Simulation summary

Crystal	Symmetry	Theory	Average net Bader charge per Mg atom [e]	Average net Bader charge per Zr atom [e]	Average net Bader charge per Al atom [e]
Al$_{2}$ZrMg	P4/mmm, no. 123	r2SCAN	1.50	0.62	-1.06